Relaxed structures from a DFT study of interstitial He at the Si core of the basal 30° Shockley partial in SiC (P63mc)

They can include metastable forms and reference structures, such as a clean host or a free molecule. Learned potentials proposed many of the starting structures, and made any amorphous part.

The defect in the dipole's cell (C448HeSi448, charge +1, net moment 1 μB), relaxed in r2SCAN:
897
Lattice="19.1785 -20.1684 -0.681 18.2296 20.1684 0.7312 0 0 12.3107" pbc="T T T"
Si 11.869 0.265 0.047
Si 20.812 -2.201 0.132
C 15.395 -0.33 0.087
C 17.271 -17.957 0.191
Si 20.837 -17.332 0.195
C 20.888 -15.442 0.249
C 20.896 -5.354 0.242
Si 19.103 -4.73 0.229
C 19.05 -2.834 0.158
C 24.436 -2.797 0.187
Si 15.49 -2.219 0.193
Si 26.215 -2.154 0.207
C 15.553 -15.433 0.285
Si 19.115 -14.808 0.259
C 19.141 -12.913 0.29
C 24.502 -12.927 0.314
Si 15.587 -12.286 0.325
Si 20.926 -12.29 0.291
C 15.592 -10.403 0.325
C 20.932 -10.398 0.303
Si 17.369 -9.771 0.302
Si 22.713 -9.765 0.324
C 17.362 -7.879 0.285
C 22.705 -7.863 0.317
Si 15.582 -7.26 0.299
Si 20.917 -7.246 0.284
C 15.562 -5.375 0.272
Si 13.781 -4.755 0.312
Si 24.472 -4.701 0.279
C 13.742 -2.862 0.276
Si 10.249 -2.318 0.337
C 13.806 -12.902 0.364
C 10.257 -10.39 0.427
C 26.288 -10.405 0.385
Si 12.037 -9.772 0.376
C 12.033 -7.892 0.356
Si 10.253 -7.284 0.417
Si 26.283 -7.219 0.393
C 10.249 -5.413 0.421
C 26.28 -5.303 0.36
Si 28.071 -9.772 0.452
C 28.066 -7.857 0.478
Si 8.479 -4.784 0.496
Si 29.894 -4.705 0.544
C 8.486 -2.906 0.535
C 31.671 -5.35 0.597
C 29.934 -2.799 0.603
Si 8.667 0.248 0.592
C 3.22 -2.845 0.666
Si 4.999 -2.221 0.65
Si 31.753 -2.195 0.689
C 5.074 -0.328 0.749
C 31.87 -0.296 0.833
Si 3.326 0.312 0.777
Si 35.424 0.322 0.837
Si 30.146 0.362 0.899
C 3.425 2.202 0.874
Si 7.051 2.787 0.938
C 8.848 2.114 0.989
C 30.207 2.249 1.021
Si 33.745 2.849 0.961
C 7.09 4.684 0.996
Si 5.304 5.337 0.964
Si 7.112 7.858 1.041
Si 28.494 2.977 1.139
Si 10.698 5.295 1.123
Si 32.022 5.379 1.068
C 10.69 7.211 1.124
C 28.487 4.823 1.161
Si 26.707 5.426 1.24
C 26.708 7.298 1.231
Si 12.473 7.851 1.206
Si 28.487 7.909 1.172
C 12.465 9.753 1.217
Si 24.926 10.401 1.227
C 24.928 12.281 1.223
Si 12.472 12.92 1.249
C 24.986 2.263 1.311
C 12.498 4.683 1.259
C 23.179 4.757 1.321
Si 16.076 5.35 1.328
Si 21.399 5.377 1.342
C 16.053 7.246 1.284
C 21.383 7.266 1.309
Si 17.827 7.877 1.304
Si 23.152 7.9 1.284
C 17.818 9.765 1.293
C 23.149 9.777 1.265
Si 14.249 10.388 1.262
Si 19.596 10.4 1.292
C 14.253 12.291 1.282
C 19.603 12.293 1.3
Si 17.828 12.915 1.308
Si 23.158 12.91 1.27
C 17.852 14.805 1.339
C 23.174 14.792 1.301
Si 16.082 15.437 1.339
Si 21.41 15.431 1.337
Si 25.037 0.371 1.431
C 14.341 2.189 1.423
C 19.706 2.216 1.428
Si 12.524 2.785 1.354
Si 17.916 2.838 1.427
Si 23.209 2.874 1.37
C 17.865 4.726 1.359
C 16.132 17.334 1.4
Si 17.924 17.963 1.417
C 23.328 -0.299 1.518
Si 19.803 0.321 1.535
C 18.003 19.859 1.495
C 18.059 -0.322 1.575
Si 14.452 0.298 1.601
C 19.932 -17.959 1.72
Si 18.17 -17.327 1.739
C 16.393 -2.846 1.732
C 21.724 -2.824 1.693
Si 18.148 -2.211 1.686
Si 23.488 -2.185 1.685
C 12.663 -0.352 1.695
C 18.216 -15.439 1.793
Si 16.449 -14.803 1.823
Si 21.794 -14.815 1.797
C 21.819 -12.916 1.828
Si 18.253 -12.289 1.834
C 18.26 -10.401 1.84
Si 20.039 -9.768 1.839
C 14.694 -7.88 1.847
C 20.03 -7.872 1.825
Si 18.247 -7.253 1.817
C 18.225 -5.365 1.781
C 23.579 -5.337 1.818
Si 16.44 -4.739 1.793
Si 21.778 -4.721 1.775
C 27.197 -2.732 1.82
Si 12.828 -2.234 1.808
C 16.471 -12.912 1.854
Si 12.925 -12.272 1.913
Si 23.607 -12.296 1.851
C 12.927 -10.397 1.906
C 23.609 -10.398 1.869
Si 14.703 -9.77 1.867
Si 25.393 -9.764 1.914
C 25.386 -7.851 1.921
Si 12.913 -7.265 1.883
Si 23.595 -7.236 1.861
C 12.894 -5.379 1.867
Si 11.113 -4.757 1.944
Si 27.188 -4.671 1.908
Si 9.364 -9.772 1.975
C 9.362 -7.898 1.962
Si 7.589 -7.275 2.022
Si 28.966 -7.23 2.035
C 7.598 -5.4 2.045
C 11.067 -2.832 1.951
C 28.974 -5.319 2.052
Si 5.838 -4.749 2.105
Si 7.665 -2.259 2.117
Si 29.034 -2.17 2.135
Si 32.581 -4.724 2.16
C 5.876 -2.856 2.163
C 32.629 -2.824 2.227
Si 2.349 -2.209 2.216
C 7.826 -0.367 2.195
Si 34.433 -2.202 2.265
C 2.419 -0.314 2.293
Si 0.669 0.319 2.316
Si 6.026 0.287 2.277
C 29.215 -0.272 2.41
C 34.517 -0.305 2.363
Si 32.763 0.333 2.397
Si 27.58 0.567 2.403
C 6.125 2.174 2.445
Si 4.345 2.819 2.43
C 32.845 2.221 2.494
C 4.395 4.713 2.487
Si 9.781 2.726 2.62
Si 31.1 2.869 2.565
C 9.792 4.645 2.626
C 31.125 4.753 2.613
Si 8.001 5.308 2.559
C 8.008 7.221 2.585
C 27.603 2.365 2.691
Si 29.372 5.421 2.693
C 29.376 7.294 2.702
Si 9.793 7.847 2.653
C 9.787 9.754 2.68
Si 11.57 10.39 2.746
Si 25.83 2.931 2.824
C 25.824 4.795 2.797
Si 13.395 5.328 2.8
Si 24.048 5.403 2.845
C 13.376 7.23 2.761
C 24.042 7.284 2.821
Si 15.154 7.865 2.811
Si 20.492 7.886 2.846
Si 25.816 7.907 2.777
C 15.144 9.759 2.807
C 20.486 9.771 2.83
C 25.815 9.778 2.758
Si 16.925 10.394 2.829
Si 22.261 10.404 2.809
C 11.569 12.3 2.773
C 16.931 12.291 2.842
C 22.267 12.291 2.811
Si 15.153 12.914 2.831
Si 20.495 12.915 2.839
C 25.999 -0.247 2.949
C 11.607 2.135 2.897
C 22.356 2.231 2.93
C 15.191 4.713 2.868
C 20.527 4.737 2.894
Si 18.743 5.362 2.89
C 18.721 7.255 2.85
C 15.177 14.808 2.862
C 20.516 14.802 2.87
Si 18.75 15.435 2.888
C 18.795 17.33 2.945
Si 22.439 0.337 3.047
C 17.038 2.206 2.976
Si 15.239 2.824 2.95
Si 20.572 2.849 2.953
C 15.404 -0.334 3.132
C 20.698 -0.312 3.093
Si 17.149 0.31 3.089
C 19.049 -2.834 3.24
Si 20.81 -2.201 3.214
C 17.27 -17.956 3.267
Si 20.838 -17.333 3.271
C 20.888 -15.442 3.326
Si 19.115 -14.808 3.336
C 15.563 -5.376 3.346
C 20.895 -5.354 3.322
Si 19.102 -4.73 3.309
C 13.743 -2.867 3.333
C 24.426 -2.799 3.258
Si 15.491 -2.222 3.259
Si 26.196 -2.156 3.271
Si 11.792 0.255 3.296
C 15.553 -15.433 3.361
C 13.806 -12.903 3.441
C 19.141 -12.913 3.368
C 24.499 -12.924 3.392
Si 15.587 -12.286 3.4
Si 20.926 -12.29 3.369
C 15.592 -10.403 3.399
C 20.932 -10.399 3.38
Si 17.369 -9.771 3.379
Si 22.713 -9.766 3.402
C 12.033 -7.892 3.433
C 17.362 -7.879 3.361
C 22.705 -7.864 3.396
Si 15.582 -7.261 3.376
Si 20.917 -7.246 3.363
C 26.278 -5.306 3.438
Si 13.782 -4.757 3.384
Si 24.471 -4.704 3.357
C 10.256 -10.389 3.505
C 26.288 -10.405 3.463
Si 12.037 -9.772 3.451
Si 28.071 -9.772 3.529
Si 10.253 -7.285 3.485
Si 26.283 -7.22 3.47
C 10.248 -5.416 3.492
C 28.066 -7.857 3.555
Si 8.476 -4.79 3.584
Si 29.891 -4.701 3.626
C 8.474 -2.917 3.646
Si 10.229 -2.316 3.598
C 31.669 -5.347 3.675
C 3.22 -2.844 3.737
C 29.928 -2.79 3.692
Si 5 -2.221 3.719
Si 31.747 -2.188 3.772
C 5.082 -0.327 3.792
Si 3.33 0.312 3.834
Si 8.594 0.262 3.841
C 31.845 -0.291 3.921
Si 35.424 0.322 3.913
C 3.428 2.202 3.948
Si 30.1 0.369 4.016
Si 7.037 2.802 4.023
Si 33.743 2.849 4.037
Si 5.3 5.342 4.043
C 8.812 2.138 4.086
C 30.201 2.248 4.105
C 7.082 4.695 4.075
Si 32.021 5.379 4.146
Si 7.111 7.858 4.119
He 27.717 -0.728 4.156
C 10.218 -0.507 4.16
Si 28.476 2.932 4.231
C 28.482 4.8 4.24
Si 10.7 5.296 4.197
C 10.691 7.211 4.2
Si 28.486 7.91 4.249
C 12.503 4.688 4.33
Si 26.708 5.42 4.319
C 26.709 7.295 4.309
Si 12.473 7.851 4.284
C 12.465 9.753 4.294
C 23.149 9.777 4.343
Si 14.248 10.389 4.34
Si 24.926 10.402 4.304
C 24.929 12.282 4.299
Si 12.472 12.921 4.327
Si 23.158 12.91 4.345
C 24.998 2.263 4.39
Si 12.537 2.795 4.426
Si 23.219 2.869 4.448
C 17.864 4.725 4.437
C 23.181 4.755 4.399
Si 16.075 5.348 4.406
Si 21.402 5.375 4.42
C 16.052 7.245 4.362
C 21.384 7.266 4.387
Si 17.827 7.876 4.382
Si 23.152 7.9 4.362
C 17.818 9.765 4.37
Si 19.596 10.399 4.37
C 14.252 12.292 4.36
C 19.603 12.292 4.377
Si 17.828 12.915 4.386
C 17.852 14.805 4.417
C 23.174 14.792 4.373
Si 16.082 15.437 4.416
Si 21.41 15.432 4.412
Si 25.101 0.373 4.497
C 14.358 2.191 4.495
C 19.704 2.215 4.508
Si 17.914 2.836 4.506
C 16.132 17.334 4.476
Si 17.924 17.963 4.494
C 23.362 -0.291 4.589
Si 19.795 0.32 4.616
C 18.002 19.859 4.573
C 18.042 -0.32 4.656
Si 14.537 0.297 4.663
C 19.934 -17.96 4.797
Si 18.17 -17.329 4.815
C 16.383 -2.843 4.811
C 21.731 -2.821 4.771
Si 18.141 -2.21 4.765
Si 23.498 -2.179 4.766
C 12.848 -0.367 4.751
C 18.216 -15.44 4.87
Si 16.449 -14.803 4.901
Si 21.79 -14.812 4.875
C 16.47 -12.911 4.932
C 21.817 -12.914 4.906
Si 18.253 -12.289 4.912
Si 23.606 -12.296 4.929
C 18.259 -10.401 4.917
C 23.609 -10.398 4.948
Si 14.708 -9.776 4.944
Si 20.038 -9.769 4.916
C 14.705 -7.893 4.924
C 20.029 -7.872 4.903
Si 18.245 -7.253 4.895
Si 23.596 -7.236 4.939
C 12.928 -5.418 4.944
C 18.222 -5.364 4.859
C 23.58 -5.338 4.896
Si 16.435 -4.738 4.871
Si 21.78 -4.72 4.853
C 27.19 -2.765 4.908
Si 12.873 -2.261 4.882
Si 12.925 -12.272 4.99
C 12.928 -10.396 4.983
Si 25.393 -9.764 4.993
C 9.365 -7.89 5.04
C 25.387 -7.851 5
Si 12.93 -7.285 4.961
Si 11.154 -4.837 5.018
Si 27.184 -4.676 4.991
C 11.168 -3.008 5.02
Si 9.365 -9.769 5.053
Si 7.588 -7.276 5.101
Si 28.966 -7.231 5.113
C 7.59 -5.405 5.125
C 28.974 -5.323 5.132
Si 5.828 -4.755 5.183
Si 32.584 -4.725 5.237
C 5.843 -2.87 5.243
Si 7.602 -2.251 5.199
C 32.635 -2.826 5.301
Si 2.355 -2.209 5.293
Si 29.042 -2.172 5.255
Si 34.435 -2.202 5.341
C 7.615 -0.358 5.295
C 2.438 -0.313 5.369
C 34.523 -0.306 5.435
Si 0.676 0.318 5.392
Si 5.929 0.303 5.368
Si 32.774 0.333 5.469
C 6.101 2.188 5.525
Si 4.334 2.831 5.51
C 29.204 -0.256 5.562
C 32.847 2.222 5.57
Si 31.101 2.87 5.642
C 4.388 4.72 5.566
Si 8.003 5.309 5.636
Si 9.8 2.739 5.687
C 9.797 4.652 5.702
C 31.126 4.754 5.689
C 8.008 7.221 5.663
Si 9.793 7.846 5.731
C 27.596 2.37 5.78
Si 29.372 5.423 5.762
C 13.374 7.228 5.839
C 29.376 7.296 5.775
C 9.787 9.754 5.758
C 25.816 9.78 5.835
Si 11.57 10.389 5.824
C 10.244 -0.515 5.899
Si 25.838 2.931 5.901
C 15.19 4.712 5.949
C 25.823 4.797 5.877
Si 13.393 5.325 5.881
Si 24.05 5.403 5.923
C 18.722 7.255 5.928
C 24.042 7.285 5.898
Si 15.153 7.864 5.889
Si 20.493 7.886 5.924
Si 25.817 7.908 5.854
C 15.144 9.758 5.884
C 20.486 9.771 5.907
Si 16.925 10.393 5.907
Si 22.262 10.404 5.887
C 11.57 12.298 5.851
C 16.932 12.291 5.92
C 22.268 12.292 5.889
Si 15.153 12.914 5.908
Si 20.496 12.916 5.917
C 15.178 14.807 5.939
C 20.518 14.803 5.947
C 25.973 -0.286 6.04
C 11.638 2.154 5.956
C 22.362 2.229 6.008
Si 15.235 2.823 6.031
Si 20.577 2.848 6.03
C 20.529 4.736 5.971
Si 18.745 5.361 5.967
Si 18.751 15.436 5.965
C 18.798 17.331 6.022
Si 22.455 0.336 6.116
C 17.036 2.206 6.058
C 15.396 -0.33 6.243
C 20.709 -0.312 6.167
Si 11.868 0.265 6.202
Si 17.145 0.311 6.188
Si 27.613 0.561 6.174
C 17.27 -17.957 6.345
Si 20.836 -17.333 6.35
C 19.051 -2.834 6.315
C 24.432 -2.802 6.341
Si 15.491 -2.219 6.349
Si 20.814 -2.201 6.29
C 15.553 -15.434 6.439
C 20.887 -15.442 6.404
Si 19.115 -14.808 6.414
C 19.141 -12.913 6.446
Si 20.926 -12.29 6.447
C 17.362 -7.879 6.44
Si 20.917 -7.246 6.44
C 15.562 -5.375 6.427
C 20.896 -5.354 6.399
Si 19.103 -4.73 6.386
Si 24.472 -4.702 6.436
C 13.742 -2.862 6.431
Si 26.21 -2.151 6.354
C 13.806 -12.902 6.518
C 24.501 -12.928 6.47
Si 15.586 -12.286 6.479
C 15.592 -10.403 6.48
C 20.932 -10.399 6.458
C 26.288 -10.405 6.541
Si 12.037 -9.772 6.531
Si 17.369 -9.771 6.458
Si 22.713 -9.765 6.48
C 12.033 -7.892 6.512
C 22.705 -7.863 6.474
Si 15.582 -7.26 6.454
C 26.278 -5.31 6.521
Si 13.781 -4.755 6.467
Si 10.249 -2.318 6.492
C 10.257 -10.39 6.582
Si 28.071 -9.773 6.607
C 28.067 -7.858 6.634
Si 10.253 -7.284 6.573
Si 26.283 -7.221 6.551
C 10.249 -5.413 6.577
Si 8.479 -4.784 6.651
Si 29.9 -4.711 6.704
C 8.486 -2.906 6.691
Si 8.667 0.248 6.747
C 31.676 -5.354 6.753
C 3.219 -2.845 6.821
C 29.953 -2.812 6.774
Si 4.998 -2.221 6.805
Si 31.765 -2.194 6.85
C 5.073 -0.328 6.904
Si 3.325 0.312 6.932
C 31.897 -0.298 6.999
Si 35.424 0.322 6.99
C 3.425 2.202 7.028
Si 30.172 0.35 7.082
C 8.848 2.114 7.145
Si 7.051 2.787 7.093
Si 33.744 2.848 7.115
Si 5.304 5.337 7.12
C 30.21 2.247 7.185
C 7.09 4.684 7.151
Si 32.021 5.379 7.223
Si 7.112 7.858 7.196
Si 28.489 2.978 7.299
C 28.492 4.829 7.318
Si 10.698 5.295 7.278
C 10.69 7.211 7.28
Si 28.488 7.908 7.327
C 12.498 4.683 7.414
Si 26.71 5.425 7.395
C 16.053 7.246 7.439
C 26.709 7.298 7.386
Si 12.473 7.851 7.362
Si 23.153 7.899 7.439
C 12.465 9.752 7.372
C 17.818 9.765 7.448
C 23.149 9.777 7.421
Si 14.249 10.388 7.417
Si 19.596 10.399 7.448
Si 24.926 10.401 7.383
C 14.254 12.289 7.438
C 24.928 12.281 7.378
Si 12.475 12.918 7.404
Si 23.158 12.91 7.425
C 25.003 2.251 7.471
Si 12.524 2.785 7.51
Si 23.224 2.867 7.527
C 17.866 4.726 7.514
C 23.184 4.752 7.477
Si 16.077 5.349 7.483
Si 21.403 5.374 7.498
C 21.384 7.264 7.465
Si 17.828 7.876 7.46
C 19.603 12.292 7.455
Si 17.828 12.915 7.463
C 17.853 14.805 7.494
C 23.174 14.792 7.456
Si 16.082 15.437 7.494
Si 21.41 15.431 7.492
Si 25.081 0.352 7.588
C 14.341 2.189 7.578
C 19.708 2.215 7.584
Si 17.917 2.837 7.583
C 16.132 17.334 7.554
Si 17.924 17.963 7.571
C 18.002 19.859 7.648
C 18.062 -0.322 7.732
C 23.352 -0.298 7.682
Si 19.808 0.321 7.692
Si 18.149 -2.21 7.842
Si 23.5 -2.185 7.845
C 12.663 -0.352 7.85
Si 14.452 0.298 7.756
C 19.931 -17.959 7.875
Si 18.17 -17.328 7.893
C 18.216 -15.439 7.948
C 18.225 -5.365 7.936
Si 16.44 -4.739 7.948
Si 21.78 -4.72 7.932
C 16.394 -2.846 7.888
C 21.731 -2.823 7.851
Si 16.449 -14.803 7.978
Si 21.793 -14.816 7.952
C 16.471 -12.912 8.009
C 21.818 -12.917 7.984
Si 18.253 -12.289 7.989
Si 23.606 -12.296 8.006
C 18.26 -10.401 7.995
C 23.609 -10.398 8.025
Si 14.703 -9.77 8.022
Si 20.039 -9.768 7.994
C 14.694 -7.88 8.002
C 20.03 -7.872 7.981
Si 12.913 -7.265 8.038
Si 18.247 -7.253 7.972
Si 23.596 -7.234 8.018
C 12.894 -5.379 8.022
C 23.581 -5.336 7.976
C 27.21 -2.724 7.975
Si 12.828 -2.234 7.963
Si 12.926 -12.271 8.068
C 12.928 -10.396 8.061
Si 9.364 -9.773 8.13
Si 25.393 -9.765 8.071
C 9.362 -7.898 8.117
C 25.386 -7.852 8.078
Si 11.113 -4.757 8.099
Si 27.192 -4.663 8.061
C 11.067 -2.832 8.106
Si 7.589 -7.275 8.177
Si 28.966 -7.231 8.191
C 7.598 -5.4 8.2
C 28.976 -5.323 8.209
Si 5.838 -4.749 8.26
Si 32.585 -4.727 8.316
C 5.875 -2.856 8.319
Si 7.665 -2.259 8.272
Si 29.055 -2.165 8.303
C 32.638 -2.828 8.386
Si 2.349 -2.209 8.371
Si 34.438 -2.202 8.423
C 7.826 -0.367 8.351
C 2.419 -0.314 8.448
Si 6.025 0.287 8.432
C 34.53 -0.307 8.522
Si 0.668 0.319 8.471
Si 27.644 0.554 8.527
C 29.281 -0.293 8.615
Si 32.78 0.33 8.557
C 6.125 2.174 8.6
Si 4.345 2.819 8.585
C 4.394 4.713 8.643
C 32.852 2.22 8.651
Si 31.105 2.87 8.72
Si 8.001 5.308 8.715
C 8.008 7.22 8.741
Si 9.781 2.726 8.775
C 9.792 4.645 8.781
C 31.128 4.754 8.77
Si 29.375 5.425 8.847
Si 9.793 7.847 8.809
C 9.787 9.754 8.836
C 27.624 2.373 8.865
C 13.376 7.23 8.916
C 29.377 7.298 8.858
Si 25.817 7.907 8.932
C 25.815 9.778 8.914
Si 11.57 10.389 8.901
C 11.57 12.298 8.928
Si 25.854 2.925 8.978
C 15.191 4.713 9.023
C 20.528 4.736 9.049
C 25.829 4.793 8.953
Si 13.395 5.328 8.955
Si 18.744 5.361 9.045
Si 24.053 5.4 8.999
C 18.721 7.255 9.006
C 24.044 7.282 8.976
Si 15.154 7.865 8.966
Si 20.493 7.886 9.001
C 15.144 9.758 8.962
C 20.486 9.771 8.985
Si 16.926 10.394 8.984
Si 22.261 10.404 8.965
C 16.932 12.291 8.998
C 22.267 12.291 8.966
Si 15.154 12.913 8.986
Si 20.495 12.915 8.994
C 15.18 14.806 9.018
C 20.516 14.802 9.025
Si 18.75 15.435 9.043
C 11.607 2.135 9.052
C 17.038 2.206 9.131
C 22.36 2.23 9.085
Si 15.238 2.824 9.105
Si 20.575 2.849 9.108
C 18.794 17.33 9.1
C 26.062 -0.248 9.156
Si 17.148 0.311 9.244
Si 22.452 0.337 9.201
C 15.404 -0.334 9.287
C 20.707 -0.311 9.251
C 17.273 -17.957 9.424
Si 20.838 -17.333 9.426
C 19.051 -2.833 9.395
C 24.45 -2.788 9.417
Si 15.491 -2.222 9.414
Si 20.815 -2.2 9.369
Si 26.236 -2.126 9.437
C 15.555 -15.433 9.517
C 20.888 -15.443 9.481
Si 19.115 -14.809 9.492
C 19.141 -12.914 9.523
C 24.499 -12.925 9.547
Si 20.926 -12.29 9.524
C 20.932 -10.399 9.536
Si 17.37 -9.771 9.534
C 17.362 -7.879 9.516
Si 15.582 -7.26 9.531
Si 20.917 -7.246 9.518
C 15.563 -5.376 9.502
C 20.896 -5.354 9.478
Si 13.782 -4.757 9.539
Si 19.103 -4.729 9.464
Si 24.478 -4.694 9.511
C 13.743 -2.867 9.488
Si 11.792 0.255 9.451
C 13.807 -12.901 9.597
Si 15.587 -12.285 9.556
C 15.593 -10.403 9.555
C 26.288 -10.406 9.618
Si 12.037 -9.772 9.607
Si 22.713 -9.766 9.557
C 12.033 -7.892 9.589
C 22.705 -7.863 9.552
Si 10.253 -7.285 9.641
Si 26.285 -7.218 9.625
C 10.248 -5.416 9.647
C 26.283 -5.302 9.592
C 10.257 -10.388 9.66
Si 28.071 -9.772 9.685
C 28.067 -7.858 9.711
Si 8.476 -4.79 9.74
C 31.674 -5.353 9.831
Si 29.896 -4.708 9.781
C 8.474 -2.917 9.801
C 29.94 -2.807 9.849
Si 10.229 -2.316 9.753
C 3.22 -2.844 9.892
Si 5 -2.221 9.875
Si 31.756 -2.191 9.929
C 5.082 -0.327 9.947
Si 3.329 0.312 9.989
Si 8.594 0.262 9.996
C 31.871 -0.294 10.085
Si 35.429 0.321 10.072
Si 30.129 0.358 10.145
C 3.428 2.202 10.103
C 8.812 2.138 10.241
Si 7.036 2.802 10.178
Si 33.747 2.849 10.193
C 7.082 4.694 10.231
Si 5.3 5.342 10.198
C 10.218 -0.507 10.315
C 30.214 2.243 10.263
Si 32.024 5.381 10.301
Si 7.111 7.857 10.274
Si 28.493 2.942 10.374
C 28.489 4.807 10.401
Si 10.7 5.296 10.352
C 10.691 7.211 10.356
Si 12.473 7.85 10.439
Si 28.487 7.911 10.405
C 12.465 9.752 10.45
C 25.001 2.266 10.545
C 12.503 4.688 10.485
Si 26.712 5.42 10.472
C 16.052 7.245 10.517
C 21.384 7.266 10.542
C 26.71 7.296 10.464
Si 17.827 7.876 10.537
Si 23.153 7.899 10.516
C 17.818 9.765 10.525
C 23.15 9.777 10.498
Si 14.249 10.388 10.495
Si 19.596 10.399 10.525
Si 24.926 10.402 10.46
C 14.254 12.29 10.515
C 19.603 12.292 10.533
C 24.929 12.282 10.455
Si 12.473 12.919 10.482
Si 17.828 12.914 10.542
Si 23.158 12.91 10.5
C 23.174 14.792 10.529
Si 25.113 0.383 10.649
C 14.358 2.191 10.65
Si 12.537 2.795 10.581
Si 23.219 2.871 10.602
C 17.864 4.725 10.592
C 23.183 4.755 10.554
Si 16.075 5.348 10.561
Si 21.402 5.376 10.575
C 17.853 14.804 10.573
Si 16.083 15.436 10.572
Si 21.41 15.432 10.567
C 16.134 17.333 10.634
C 19.703 2.215 10.661
Si 17.913 2.836 10.66
Si 17.926 17.963 10.651
C 18.005 19.858 10.731
C 18.041 -0.32 10.81
C 23.376 -0.289 10.753
Si 14.536 0.297 10.818
Si 19.794 0.32 10.769
C 21.737 -2.819 10.926
Si 18.141 -2.209 10.919
Si 23.507 -2.179 10.917
C 12.848 -0.367 10.906
C 19.935 -17.96 10.953
Si 18.172 -17.329 10.972
C 18.217 -15.439 11.026
Si 21.79 -14.812 11.031
Si 18.245 -7.253 11.05
C 18.221 -5.364 11.014
Si 16.435 -4.737 11.026
Si 21.783 -4.718 11.008
C 16.383 -2.843 10.966
Si 12.873 -2.261 11.037
Si 16.45 -14.803 11.057
C 16.471 -12.911 11.087
C 21.817 -12.914 11.062
Si 12.926 -12.27 11.146
Si 18.253 -12.289 11.067
Si 23.606 -12.296 11.085
C 12.928 -10.395 11.139
C 18.259 -10.401 11.073
C 23.61 -10.397 11.103
Si 14.708 -9.775 11.1
Si 20.038 -9.769 11.072
Si 25.393 -9.764 11.147
C 14.705 -7.893 11.08
C 20.029 -7.872 11.058
Si 12.93 -7.285 11.116
Si 23.597 -7.234 11.093
C 12.928 -5.418 11.1
C 23.583 -5.335 11.05
Si 27.188 -4.667 11.139
C 27.198 -2.732 11.056
Si 9.365 -9.768 11.208
C 9.365 -7.89 11.196
C 25.388 -7.849 11.154
Si 11.154 -4.837 11.173
C 11.167 -3.008 11.176
Si 7.588 -7.276 11.256
Si 28.965 -7.231 11.268
C 7.59 -5.405 11.281
C 28.973 -5.323 11.286
Si 5.828 -4.755 11.339
Si 32.584 -4.727 11.392
C 5.843 -2.87 11.398
Si 7.602 -2.251 11.354
Si 2.356 -2.209 11.449
Si 29.025 -2.165 11.37
C 32.636 -2.828 11.46
Si 34.437 -2.202 11.499
C 7.615 -0.358 11.451
C 2.439 -0.313 11.525
Si 0.678 0.318 11.549
Si 5.929 0.303 11.524
C 29.171 -0.267 11.647
C 34.528 -0.307 11.597
Si 32.78 0.333 11.625
C 6.101 2.188 11.68
C 32.853 2.222 11.728
Si 4.334 2.831 11.665
C 4.388 4.72 11.721
Si 9.8 2.739 11.842
Si 31.109 2.873 11.792
C 31.129 4.755 11.845
Si 8.003 5.309 11.792
C 8.008 7.221 11.818
C 27.595 2.366 11.932
C 9.797 4.652 11.858
Si 29.376 5.427 11.918
C 29.378 7.298 11.933
Si 9.793 7.846 11.886
C 9.787 9.754 11.913
C 25.824 4.798 12.032
Si 13.393 5.325 12.036
C 13.374 7.228 11.995
Si 15.153 7.864 12.044
Si 25.817 7.908 12.008
C 15.144 9.758 12.04
C 25.816 9.78 11.991
Si 11.57 10.389 11.979
Si 22.262 10.404 12.042
C 11.569 12.299 12.006
C 22.269 12.292 12.044
C 10.244 -0.515 12.055
Si 27.611 0.556 12.139
C 11.638 2.154 12.111
Si 25.827 2.937 12.057
C 15.19 4.713 12.104
C 20.527 4.737 12.125
Si 18.744 5.362 12.122
Si 24.048 5.404 12.077
C 18.721 7.256 12.083
C 24.043 7.285 12.054
Si 20.492 7.886 12.079
C 20.486 9.771 12.062
Si 16.925 10.393 12.062
C 16.932 12.29 12.075
Si 15.154 12.913 12.064
Si 20.496 12.916 12.072
C 15.179 14.806 12.095
C 20.518 14.802 12.103
Si 18.751 15.436 12.121
C 25.984 -0.275 12.235
C 17.036 2.206 12.213
C 22.356 2.231 12.16
Si 15.235 2.823 12.186
Si 20.572 2.85 12.184
C 18.799 17.331 12.179
C 20.703 -0.312 12.319
Si 17.144 0.311 12.342
Si 22.444 0.338 12.268
